[PBEsol] V4SSeTe6 (P3m1) (remark: doubtful): magnetic moment = 0.28 μB/atom
[PBE] Fe4PtNi5 (P2/m), -4.5% biaxial strain in the (100) plane, other dimensions held: magnetic moment = 1.34 μB/atom
[PBE+U] monoclinic YW₂VO₈ (P2/c): magnetic moment = 0.33 μB/atom
[PBE] cubic Ag₂MnSi (Fm3̄m): magnetic moment = 1.03 μB/atom
[PBEsol] orthorhombic SrFe₂ZrO₆ (Imm2), +1% biaxial strain parallel to (001): magnetic moment = 0.60 μB/atom
[PBEsol] cubic TiCo₂Hg (Fm3̄m), using the TiCo₂Sn cell parameters: magnetic moment = 0.00 μB/atom
[PBE] orthorhombic Mn₃Co₂Si₃ (Cmcm): magnetic moment = 0.01 μB/atom
[PBE] tetragonal Ba₂TiMnSb₄ (I4̄m2), shear strain of +1.5% between the [110] and [001] directions (remark: doubtful): magnetic moment = 0.38 μB/atom